1. HCOOH adsorbed on Si(110), with one H on each top Si atom, coverage 0.80 per nm², intact: HSE06-D3//r2SCAN+rVV10 (remark: not checked against measurements; at best metastable, as a reacted form is lower in r2SCAN+rVV10) adsorption energy E<sub>ads</sub> (negative = exothermic) -0.22 eV
2. AlEt3 adsorbed on β-Si3N4(0001) with 6.0 F and 6.0 NH per nm², molecularly adsorbed at 0.67 per nm²: RPBE-D3//r2SCAN+rVV10 (remark: not checked against measurements; counts from the monomer, though the vapour can be largely dimers; at best metastable, as a reacted form is lower in r2SCAN+rVV10) adsorption energy E<sub>ads</sub> (negative = exothermic) -0.70 eV
3. (2,4-dimethylpentadienyl)(ethylcyclopentadienyl)ruthenium adsorbed on Si0.5Ge0.5(100)-(2×1), with one H on each dimer atom, molecularly adsorbed at 0.82 per nm²: r2SCAN+rVV10 (remark: not checked against measurements; one random arrangement of the alloy) adsorption energy E<sub>ads</sub> (negative = exothermic) -0.61 eV
4. Mo(PF3)6 adsorbed on Mo(110) precovered with 4.6 N per nm², 1.75 nm² cell: r2SCAN+rVV10//rev-vdW-DF2 (remark: the same calculation in rev-vdW-DF2 missed its lab check on clean surfaces; the search may have missed a lower arrangement of the layer) E<sub>ads</sub> (negative if bound) -0.78 eV, ΔΔE_ads vs. clean surface (positive = weaker binding) -0.12 eV
5. atomic N adsorbed on bare anatase TiO2(101), coverage of 0.86 × 10¹⁴ cm⁻²: r2SCAN+rVV10 (remark: not checked against measurements) adsorption energy E<sub>ads</sub> (negative = exothermic) -1.66 eV, adsorption energy using one-half the total energy of free N<sub>2</sub> as the zero 3.14 eV
6. SiH4 adsorbed on α-quartz SiO2(10-10) with 7.6 vicinal silanols per nm², molecularly adsorbed at 0.76 per nm²: RPBE-D3//r2SCAN+rVV10 (remark: the same calculation in r2SCAN+rVV10 missed its lab check) adsorption energy E<sub>ads</sub> (negative = exothermic) -0.18 eV
7. TiCl<sub>4</sub> adsorbed on aminated monoclinic HfO<sub>2</sub>(001), with 3.8 bridging NH<sub>2</sub> and 3.8 bridging OH per nm², molecularly adsorbed at 0.95 per nm²: RPA@PBEsol//r2SCAN+rVV10 (remark: not checked against measurements; the surface is metastable, as it has a lower form) adsorption energy E<sub>ads</sub> (negative = exothermic) -1.64 eV
8. MeSH adsorbed on bare Ru(0001), molecularly adsorbed at 0.99 per nm²: rev-vdW-DF2 (remark: the same calculation in r2SCAN+rVV10 missed its lab check; at best metastable, as a reacted form is lower in r2SCAN+rVV10) adsorption energy E<sub>ads</sub> (negative = exothermic) -1.60 eV